{"formula": "wolframite-type MgWO₄", "xc": "r2SCAN+U", "calculated density [g/cm³]": 6.89, "energy relative to the most stable decomposition products [meV/atom]": -100, "observed": "density 6.89 g/cm³"}
{"formula": "Th₂NiP₂", "sg": "P6₃/mmc, No. 194", "xc": "DFT-r2SCAN", "calculated density [g/cm³]": 9.30, "energy relative to the most stable decomposition products [meV/atom]": -12, "cohesive energy (E_coh) [eV/atom]": 6.15, "DOS at EF [per eV per atom]": 0.26}
{"formula": "Pr₄Mg₅Ge₆", "sg": "Cmc2₁, No. 36", "xc": "DFT-r2SCAN", "calculated density [g/cm³]": 5.19, "energy relative to the most stable decomposition products [meV/atom]": -19, "DOS at EF [per eV per atom]": 0.09}
{"formula": "BaCaBiSbO6", "sg": "P222", "xc": "DFT-r2SCAN", "calculated density [g/cm³]": 6.75, "energy relative to the most stable decomposition products [meV/atom]": 66, "cohesive energy (E_coh) [eV/atom]": 4.80}
{"formula": "Zr₂Rh₆B", "sg": "Fm3̄m, No. 225", "xc": "DFT-r2SCAN", "calculated density [g/cm³]": 10.46, "energy relative to the most stable decomposition products [meV/atom]": -110, "cohesive energy (E_coh) [eV/atom]": 6.46, "DOS at EF [per eV per atom]": 0.66}
{"formula": "ScRe₂", "sg": "P6₃/mmc, No. 194", "xc": "DFT-r2SCAN", "calculated density [g/cm³]": 13.48, "energy relative to the most stable decomposition products [meV/atom]": -175, "cohesive energy (E_coh) [eV/atom]": 6.75, "DOS at EF [per eV per atom]": 0.66}
{"formula": "behoite (Be(OH)₂)", "xc": "DFT-r2SCAN", "calculated density [g/cm³]": 1.97, "energy relative to the most stable decomposition products [meV/atom]": -8, "cohesive energy (E_coh) [eV/atom]": 4.66, "observed": "density 1.92 g/cm³ (behoite (β), natural mineral), cohesive energy 517.98 kcal/mol (single crystal, atomization enthalpy at 298.15 K)"}
{"formula": "La₃Ge", "sg": "P4₂/n, No. 86", "xc": "DFT-PBEsol", "calculated density [g/cm³]": 6.85, "energy relative to the most stable decomposition products [meV/atom]": 1, "DOS at EF [per eV per atom]": 1.11}
{"formula": "Sr₃ZnAs₂O₉", "sg": "P3̄m1, No. 164", "xc": "DFT-r2SCAN", "calculated density [g/cm³]": 6.01, "energy relative to the most stable decomposition products [meV/atom]": 193, "cohesive energy (E_coh) [eV/atom]": 4.75}
{"formula": "SrAuP", "sg": "P6₃/mmc, No. 194", "xc": "r2SCAN+rVV10", "calculated density [g/cm³]": 7.67, "energy relative to the most stable decomposition products [meV/atom]": -111, "cohesive energy (E_coh) [eV/atom]": 4.15, "DOS at EF [per eV per atom]": 0.05}
{"formula": "La₃BeSi₃", "sg": "Imm2, No. 44", "xc": "DFT-r2SCAN", "calculated density [g/cm³]": 5.13, "energy relative to the most stable decomposition products [meV/atom]": 18, "cohesive energy (E_coh) [eV/atom]": 4.94, "DOS at EF [per eV per atom]": 0.42}
{"formula": "ordered Mg₀.₅Zn₀.₅Se", "sg": "I4̄2d, No. 122", "xc": "DFT-r2SCAN", "calculated density [g/cm³]": 4.20, "energy relative to the most stable decomposition products [meV/atom]": 14, "cohesive energy (E_coh) [eV/atom]": 3.21}
{"formula": "Ca₂Pd₄Ge₃", "sg": "Cmce, No. 64", "xc": "DFT-r2SCAN", "calculated density [g/cm³]": 7.43, "energy relative to the most stable decomposition products [meV/atom]": 52, "cohesive energy (E_coh) [eV/atom]": 4.29, "DOS at EF [per eV per atom]": 0.42}
{"formula": "SrAg₂MnV₂O₈", "sg": "C2/c, No. 15", "xc": "r2SCAN+U", "calculated density [g/cm³]": 5.18, "energy relative to the most stable decomposition products [meV/atom]": 23}
{"formula": "pyrochlore La2Hf2O7", "sg": "Fd-3m", "xc": "DFT-r2SCAN", "calculated density [g/cm³]": 7.93, "energy relative to the most stable decomposition products [meV/atom]": -70, "cohesive energy (E_coh) [eV/atom]": 7.53, "observed": "density 7.84 g/cm³ (pyrochlore)"}
{"formula": "Ta₄MoFe", "sg": "P4/mmm, No. 123", "xc": "DFT-r2SCAN", "calculated density [g/cm³]": 14.82, "energy relative to the most stable decomposition products [meV/atom]": 17, "cohesive energy (E_coh) [eV/atom]": 7.08, "DOS at EF [per eV per atom]": 0.56}
{"formula": "ZrTa₂C₃", "sg": "Immm, No. 71", "xc": "DFT-r2SCAN", "calculated density [g/cm³]": 11.60, "energy relative to the most stable decomposition products [meV/atom]": 11, "cohesive energy (E_coh) [eV/atom]": 8.22, "DOS at EF [per eV per atom]": 0.27}
{"formula": "chalcopyrite CdSiAs₂", "sg": "I4̄2d, No. 122", "xc": "r2SCAN+rVV10", "calculated density [g/cm³]": 5.09, "energy relative to the most stable decomposition products [meV/atom]": -49, "cohesive energy (E_coh) [eV/atom]": 3.26, "observed": "density 5.117 g/cm³ (chalcopyrite, X-ray)"}
{"formula": "Ti3IrO", "sg": "Cmcm", "xc": "DFT-r2SCAN", "calculated density [g/cm³]": 8.71, "energy relative to the most stable decomposition products [meV/atom]": 0, "cohesive energy (E_coh) [eV/atom]": 6.40, "DOS at EF [per eV per atom]": 0.66}
{"formula": "cubic perovskite CsCaCl₃", "sg": "Pm3̄m, No. 221", "xc": "r2SCAN+rVV10", "calculated density [g/cm³]": 3.00, "energy relative to the most stable decomposition products [meV/atom]": -19, "cohesive energy (E_coh) [eV/atom]": 4.08, "observed": "density 2.9 g/cm³"}
{"formula": "Ca₃Mo₂O₇", "sg": "Cc, No. 9", "xc": "r2SCAN+U", "calculated density [g/cm³]": 4.62, "energy relative to the most stable decomposition products [meV/atom]": 10}
{"formula": "Rh₂InSi", "sg": "Pnma, No. 62", "xc": "DFT-r2SCAN", "calculated density [g/cm³]": 9.39, "energy relative to the most stable decomposition products [meV/atom]": 116, "cohesive energy (E_coh) [eV/atom]": 5.06, "DOS at EF [per eV per atom]": 0.32}
{"formula": "CaPt₂Si₂", "sg": "P4/nmm, No. 129", "xc": "DFT-r2SCAN", "calculated density [g/cm³]": 9.30, "cohesive energy (E_coh) [eV/atom]": 5.57, "DOS at EF [per eV per atom]": 0.406}
{"formula": "Ba₃FeNb₂O₉", "sg": "P3̄m1, No. 164", "xc": "DFT-r2SCAN", "calculated density [g/cm³]": 6.45, "energy relative to the most stable decomposition products [meV/atom]": -3, "cohesive energy (E_coh) [eV/atom]": 6.26}